We ran r²SCAN on Nb5Co4Ge (C2/m) (remark: the magnetic order is undecided) and found that its largest atom-resolved magnetic moment is 1.89 Bohr magnetons, its saturation magnetization is 0.27 T, its magnitude of the spin polarisation P at the Fermi energy is 1 % and its energetic preference for ferromagnetism over the lowest-lying alternative ordering is -4 meV per magnetic atom. We ran r²SCAN on NbCo (R-3m) (remark: the magnetic order is undecided) and found that its largest atom-resolved magnetic moment is 1.91 Bohr magnetons, its saturation magnetization is 0.27 T, its magnitude of the spin polarisation P at the Fermi energy is 14 % and its energetic preference for ferromagnetism over the lowest-lying alternative ordering is -7.4 meV per magnetic atom. We ran r²SCAN+U on Li2MnVO4F (Pnma) and found that its largest atom-resolved magnetic moment is 4.16 Bohr magnetons, its saturation magnetization is 0.00 T and its energetic preference for ferromagnetism over the lowest-lying alternative ordering is -6 meV per magnetic atom. We ran r²SCAN on ZrMnAu2 (P4/nmm) and found that its largest atom-resolved magnetic moment is 4.09 Bohr magnetons, its saturation magnetization is 0.00 T, its magnitude of the spin polarisation P at the Fermi energy is 0.00 % and its energetic preference for ferromagnetism over the lowest-lying alternative ordering is -368 meV per magnetic atom.